First-principles data

Within PBE0-D3(BJ)/SMD//B3LYP-D4 with no outer waters, the aqueous conversion of [Mg(NH2OH)(H2O)5]²⁺ (octahedral, singlet, ligand bound by 1 O on N, protonated at amine N) to [Mg(NH2OH)(H2O)4]²⁺ (trigonal bipyramidal, singlet, ligand bound by 1 O on N, protonated at amine N) (balanced by liquid water; ligand, in any protonation state: hydroxylamine) (remark: not checked against measurements) is found to have a standard Gibbs energy change at 25 °C of 12.6 kJ/mol.
Within LAK, gamma-titanium aluminide (relaxed using the r2SCAN functional) is found to have a ballistic conductance per area (across the (001) plane) of 0.720 ×10¹⁵ S/m², a ballistic conductance per area (across the (100) plane) of 0.824 ×10¹⁵ S/m², a ballistic conductance per area (across the (110) plane) of 0.837 ×10¹⁵ S/m², a ballistic conductance per area (across the (101) plane) of 0.829 ×10¹⁵ S/m² and a ballistic conductance per area (across the (111) plane) of 0.844 ×10¹⁵ S/m².
Within r2SCAN ΔSCF on HSE06 geometries, a Si atom (bonded to 4 O at 1.60 to 1.62 Å; 4.0 Å from the defect's centre; 2.4 Å into the amorphous SiO2 from the interface) at interstitial H (charge -1; 0.6 Å into the amorphous SiO2 from the interface) in a stack of SiO2 on Si(111) (remark: atoms' shifts narrowly missed their lab check; one small model of the interface; a lower structure may be missing; the frozen core made Si's shifts 12% too large in test molecules) is found to have a core-level Si 2p binding-energy shift (relative to the same atom without the defect) of -0.38 eV.
Within hybrid DFT (HSE06), In_Al defect near the interface between amorphous Al$_2$O$_3$ and the amorphous InGaZn$_4$O$_7$ beneath it (a-Al$_2$O$_3$ side, 0.9 Å from interface 1, site with 4 O nearest neighbors) (remark: one site in one model; shallow levels aren't counted) is found to have a stable charge with the Fermi level at the VBM of amorphous InGaZn4O7 of 1 e and a stable charge with the Fermi level at the CBM of amorphous InGaZn4O7 of 0.00 e.
Within PBEsol at r2SCAN's lattice, interstitial N next to interstitial O in 4H-SiC (space group P63mc) (4H polytype, charge -1, Cs symmetry) is found to have a bond length N-C (at the defect) of 1.415 Å and a bond length O-C (at the defect) of 1.420 Å.
The reaction Ge-O + HF → Ge-F + H-O of one molecule with one Ge-O bond in amorphous-phase GeO$_2$ (at one 1.76 Å bond picked as typical, with the attacked Ge bonded to O at 1.75, O at 1.76, O at 1.77 and O at 1.77 Å, and the leaving O to 2 Ge at an angle of 126° to the bond) was studied in r2SCAN+rVV10 (remark: a learned potential made the glass), where its calculated gap of the cell at Γ (before the molecule comes) equals 3.62 eV and its calculated gap of the cell at Γ (with the molecule beside it, before it reacts) equals 3.50 eV.
Within DD-PBE0 on HSE06 geometries, a magnesium vacancy in MgO (magnesia) (charge -1, spin 1/2, about C4v symmetry, nucleus: O with 5 Mg at 1.99 to 2.06 Å, 3.06 Å from the atom with the most spin, mean of 4 alike) (remark: HSE06, which gave the structure, may spread the hole too far) is found to have an isotropic ¹⁷O hyperfine coupling a of -2.96 MHz, an axial ¹⁷O hyperfine coupling b (A∥ = a + 2b) of -3.77 MHz, a quadrupole coupling eQVzz/h of ¹⁷O of 1.21 MHz and a net spin on the atom (in its Voronoi cell) of 0.020 electrons.
Within HSE06 (partly with r2SCAN force constants) + T-matrix and Boltzmann transport, interstitial Zn in C (space group Fd-3m) (charge +2, no free-carrier scattering, 1e20 defects/cm³) (remark: the same calculation in r2SCAN missed its lab check on dopants that give free carriers; from a small supercell, whose images affect the defect strongly) is found to have a mean phonon-defect scattering rate from the force-constant change alone (4 THz) of 10 ns⁻¹, a mean phonon-defect scattering rate from the force-constant change alone (6 THz) of 100 ns⁻¹, a mean phonon-defect scattering rate from the force-constant change alone (8 THz) of 660 ns⁻¹, a mean phonon-defect scattering rate from the force-constant change alone (12 THz) of 300 ns⁻¹, a mean phonon-defect scattering rate from the force-constant change alone (16 THz) of 250 ns⁻¹ and a mean phonon-defect scattering rate from the force-constant change alone (24 THz) of 250 ns⁻¹.
the gas-phase ion-pair formation e⁻ + WCl5(OEt) → WCl4(OEt)⁺ + Cl⁻ + e⁻ was studied in r2SCAN-D4//ωB97X-D3(BJ) (remark: not checked against measurements), where its thermochemical threshold energy at 0 K equals 6.71 eV.
Within harmonic transition-state theory on optB88-vdW//rev-vdW-DF2, the loss of one H atom from adsorbed CH$_3$CHOH to the Rh(111) surface, leaving CH$_3$COH* and H* (remark: the same calculation in rev-vdW-DF2 missed its lab check on barriers) is found to have a log10 of the forward rate constant in s⁻¹ (200 °C) of 9.0, a log10 of the forward rate constant in s⁻¹ (300 °C) of 9.7, a log10 of the forward rate constant in s⁻¹ (400 °C) of 10.2 and a log10 of the backward rate constant in s⁻¹ (300 °C, per site at unit coverages) of 5.2.
the acid dissociation [Zr(C$_2$O$_4$)(OH)$_2$(H$_2$O)$_3$] ⇌ [Zr(C$_2$O$_4$)(OH)$_3$(H$_2$O)]⁻ + H$_2$O + H⁺ in aqueous solution (ligand, in any protonation state: oxalate) was studied in ωB97M-V/SMD//B3LYP-D4 with no outer waters and a literature proton hydration energy (remark: this method missed its lab check; the method's mean absolute error on like measurements is 4.1 log units), where its pKa at 25 °C equals 1.2 and its standard Gibbs energy of reaction at 25 °C equals 7.1 kJ/mol.
Within ωB97M-V/SMD//B3LYP-D4, the aqueous cleavage of the Al-O bond of Al(OH)2(H2O)-OSi(OH)3 (a cluster model of a silicate of Al) by HO2⁻ (keeping its O-O bond) (explicit solvation by 3 further H2O, 1 mol dm⁻³ etchant, mechanism in which the metal first coordinates the new ligand) (remark: this method missed its lab check; the metal has fewer neighbors than in many solids, so may react far more easily than its film; the metal may hold too few waters; ωB97M-V's barriers on metals are below measured ones; forms with a further bridge, which can be much lower, were left out) is found to have a gas-phase electronic part of the Gibbs energy barrier at 25 °C of 90.2 kJ/mol, a continuum solvation part of the Gibbs energy barrier at 25 °C of -12.1 kJ/mol, a zero-point part of the Gibbs energy barrier at 25 °C of -11.8 kJ/mol, a thermal enthalpy part of the Gibbs energy barrier at 25 °C of -3.8 kJ/mol and an entropic (-TΔS) part of the Gibbs energy barrier at 25 °C of 8.0 kJ/mol.
Within rev-vdW-DF2//r2SCAN+rVV10, the reaction [C5H8O2]H* + RuO4 → [C5H8O2]ORuO2(OH)* at a full inhibitor layer of pivalic acid (bound by tBuCOOH + OH* → C5H9O2* + H2O; 2.8 per nm²) on amorphous SiO2 with 4.1 OH per nm² (1.45 nm² cell) (remark: not checked against measurements; one patch of a glass that a learned potential made; the slab has a lower form) is found to have a transition-state energy (relative to the separated reactants) of 0.93 eV, an activation barrier (from the adsorbed state) of 1.38 eV and a reaction energy (from the separated reactants to the adsorbed products) of -0.89 eV.
Oxygen at the nitrogen position adjacent to a gallium vacancy in GaN (gallium(III) nitride) (charge -2, atom: Ga with 1 O at 1.90 Å and 3 N at 1.92 to 1.95 Å, 1.9 Å from the defect) was studied in PBEsol ΔSCF on r2SCAN geometries (remark: such values missed their lab check, which had only other elements), where its core-level Ga 2p binding-energy shift (relative to the perfect crystal) equals -0.37 eV.
Within LDA + Kubo-Greenwood on PBEsol geometries, randomly placed Ge atoms on Si sites in NiSi2 (space group Fm-3m) (12.1 per 100 lattice sites, or 18% of the Si sites, atoms at rest, averaged over directions) (remark: not checked against measurements; the extrapolation to zero broadening is over 20% unsure) is found to have a residual resistivity of 10.2 μΩ cm and a residual resistivity per defect concentration of 0.84 μΩ cm per % of sites.
hydrogen interstitial in a-In$_2$O$_3$ (independent structural model 2 with 180 atoms) was studied in DFT (r2SCAN) (remark: a learned potential made the glass; the activation energy is too high, to judge by measurements), where its long-range migration barrier from the deepest site (charge +1) equals 1.32 eV.